crystal, space group, case, method, remark, result
h-boron nitride, No. 194, "boron-on-nitrogen antisite next to boron-site aluminum, at the measured lattice, charge +1, spin 1/2, about Cs symmetry, nucleus: N with 3 B at 1.45 to 1.47 Å, 2.41 Å from the atom with the most spin, mean of 2 alike", HSE06, -, ¹⁴N isotropic hyperfine coupling constant 2.05 MHz; nitrogen-14 anisotropic hyperfine parameter (A∥ − a)/2 1.78 MHz; quadrupolar coupling constant CQ for nitrogen-14 -0.40 MHz; η 0.76; ∫(ρ↑ − ρ↓) dV over the atom's Voronoi cell 0.029 electrons; s-orbital spin population in the atom's PAW sphere 0.001 electrons
wurtzite AlN, P63mc, "Ta on Al's site, charge +1, spin 1/2, about Cs symmetry, nucleus: N with 3 Al at 1.89 to 1.90 Å and 1 Ta at 2.03 Å, 2.03 Å from the atom with the most spin", PBEsol on HSE06 geometries, -, ¹⁴N isotropic hyperfine coupling constant -1.17 MHz; nitrogen-14 anisotropic hyperfine parameter (A∥ − a)/2 2.63 MHz; quadrupolar coupling constant CQ for nitrogen-14 0.51 MHz; ∫(ρ↑ − ρ↓) dV over the atom's Voronoi cell 0.066 electrons
wurtzite gallium nitride, -, "gallium-site tungsten, charge +1, spin 1, about C3v symmetry, nucleus: N with 1 W at 1.98 Å and 3 Ga at 1.98 to 1.99 Å, 1.98 Å from the atom with the most spin, mean of 3 alike", r²SCAN on HSE06 geometries, in a test radical the isotropic part was over 25% off the all-electron value, ¹⁴N isotropic hyperfine coupling constant -0.28 MHz; nitrogen-14 anisotropic hyperfine parameter (A∥ − a)/2 0.67 MHz
beta-silicon nitride, -, "silicon-site rhodium, charge -1, spin 1, about C1 symmetry, nucleus: N with 2 Si at 1.65 to 1.66 Å and 1 Rh at 2.05 Å, 2.05 Å from the atom with the most spin", r²SCAN on HSE06 geometries, in a test radical the isotropic part was over 25% off the all-electron value, ¹⁴N isotropic hyperfine coupling constant 16.6 MHz; nitrogen-14 anisotropic hyperfine parameter (A∥ − a)/2 3.59 MHz